{"compound": "monoclinic hafnium oxide", "space_group": "P2₁/c", "system": "scandium-on-hafnium substitution neighboring the lithium interstitial, charge +1, spin 1/2, about C1 symmetry, nucleus: Li with 5 O at 1.83 to 2.14 Å, 1 Sc at 2.43 Å and 2 Hf at 2.66 to 2.81 Å, part of the defect, 2.14 Å from the atom with the most spin", "method": "PBEsol on HSE06 geometries", "a_iso(⁷Li) [MHz]": -2.33, "anisotropic ⁷Li hyperfine constant b (A∥ = a + 2b) [MHz]": 1.18, "e²qQ/h for ⁷Li [MHz]": 0.19, "spin density integrated over the atom's Voronoi cell [electrons]": -0.002}
{"compound": "α-quartz silica", "space_group": "P3₂21", "system": "magnesium-on-silicon substitution neighboring the lithium interstitial, charge +1, spin 1, about C2 symmetry, nucleus: Li with 4 O at 1.89 to 2.04 Å and 1 Mg at 2.58 Å, part of the defect, 4.06 Å from the atom with the most spin", "method": "r2SCAN on HSE06 geometries", "remark": "the ground state is unsure", "a_iso(⁷Li) [MHz]": -0.42, "anisotropic ⁷Li hyperfine constant b (A∥ = a + 2b) [MHz]": 0.28, "e²qQ/h for ⁷Li [MHz]": -0.16, "spin density integrated over the atom's Voronoi cell [electrons]": 0.001}